Calculated properties

## MnCrP₂ in P6₃/mmc, #194
PBEsol+SOC results
total magnetic moment per atom: 0.29 μ_B/atom

## GdTiO₃ in P6₃/mmc, #194
MS-PBEl results
total magnetic moment per atom: 1.36 μ_B/atom
experiment: GdTiO3 (Pnma): saturation moment per atom = 1.16 μB (at high field, magnetization)

## Fe₄Co₃PdB₄ in Amm2, #38
BEEF-vdW results
total magnetic moment per atom: 0.87 μ_B/atom

## AgMnTe₂ in Cm, #8
HSE results
total magnetic moment per atom: 0.00 μ_B/atom

## RuCuCo in Pmm2
LDA (VWN) results
total magnetic moment per atom: 0.50 μ_B/atom

## MoV₃O₈ in P2/m, #10
GGA-PBEsol results
total magnetic moment per atom: 0.32 μ_B/atom

## EuOBr in P4/nmm, #129
HSE06+D3(BJ) results
total magnetic moment per atom: 2.00 μ_B/atom

## Ti₂Au₃ in Cmcm, #63
GGA-PBEsol results
total magnetic moment per atom: 0.27 μ_B/atom

## Gd₂Zr₂O₇ in C2/m, #12
HSE results
total magnetic moment per atom: 1.27 μ_B/atom

## CrAg₃ in I4/mmm, #139
mBEEF results
total magnetic moment per atom: 1.12 μ_B/atom

## BaGd2Se3 in P-3m1, on the lattice of BaLa2Se3
PBEsol+SOC results
total magnetic moment per atom: 2.25 μ_B/atom

## Pt3Ni in P4/mmm, +1.6% uniaxial strain along [001]
PBEsol+SOC results
total magnetic moment per atom: 0.31 μ_B/atom